Simulation summary

cubic AlCu₄ (P2₁3, No. 198), Al-site Pb (Pb_Al), 12.5% Pb
functional: PBEsol
DOS within ~0.4 eV of EF: 0.254 states/eV per atom

L12 MnPt3 (Pm-3m)
functional: PBEsol
DOS within ~0.4 eV of EF: 0.861 states/eV per atom
largest atomic spin magnetic moment: 3.778 μ_B
lab value: ordered moment = 3.72 μB (for Mn, Mn site, incompletely ordered alloy, polarized neutron diffraction)

cubic Rh₆Mg₂C (Fm-3m, No. 225), (111) slab, 18.1 Å film
functional: r2SCAN
surface energy γ: 1.99 J/m^2

trigonal ZnCd₃S₂Te₂ (P3m1, No. 156), (11-20) slab, 4.3 Å film
functional: N12-SX
remark: doubtful: it includes the strain energy of another functional's geometry
surface energy γ: 0.17 J/m^2

triclinic Bi₃Sb₃S₄Te₅ (P1, No. 1)
functional: PET-OMAD-S+D3(BJ) (machine-learned potential)
modulus of rigidity (Hill average): 22.12 GPa
E_VRH: 56.96 GPa
isotropic Poisson ratio (VRH): 0.288

rhombohedral CsICl₆ (R-3m, No. 166), (11-20) slab, 15.0 Å film
functional: HSE06
computed smallest valence-to-conduction band gap at the same k-point: 3.099 eV

monoclinic Nb₃LiO₈ (Cm, No. 8), Li-site Na (Na_Li), 1 in 4
functional: r2SCAN+rVV10
remark: doubtful: it includes the strain energy of another functional's geometry
substitutional energy: 0.50 eV

NiCu4, (110) film, about 8 Å thick ({210} on the underlying cubic axes), with Ru for the outermost Cu
functional: PBEsol
DOS within ~0.2 eV of EF: 0.796 states/eV per atom
spin polarization ratio near the Fermi energy: -48.32 %
largest atomic spin magnetic moment: 1.662 μ_B

orthorhombic In₂Au₃Sb (Cmcm, No. 63)
functional: rev-vdW-DF2
DOS within ~0.4 eV of EF: 0.374 states/eV per atom

hexagonal Au₂Sb (P6₃/mmc, No. 194), (0001) slab, 8.6 Å film
functional: TM
DOS within ~0.2 eV of EF: 0.359 states/eV per atom

rhombohedral Sc₂GeTe (R3m, No. 160), (11-20) slab, 4.0 Å film
functional: PET-OMAD-S (machine-learned potential)
surface energy γ: 1.06 J/m^2

CdZn4SSe4 (I-4m2), (100) surface, 6.0 Å film
functional: HSE12
remark: doubtful: it includes the strain energy of another functional's geometry
surface energy γ: 0.41 J/m^2